Computed values

compound; space group; functional; remark; result
PtCoZnGa; F4̄3m; MS-PBEl; not the ground state; "density of states within about 0.2 eV of the Fermi level 0.400 states/eV per atom; mean Fermi velocity 7.133 10⁵ m/s; spin polarisation near the Fermi level -16.82 %; largest spin moment on one atom 1.455 μB"
Li₂SnO₃; Cmc2₁; PET-MAD-S 1.6 (machine-learned potential); -; "lowest optical phonon at the zone centre (negative if imaginary) 105.8 cm⁻¹; mean lattice thermal conductivity at 300 K 7.022 W/(m K); mean lattice thermal conductivity at 300 K with a single isotope of each element 7.152 W/(m K)"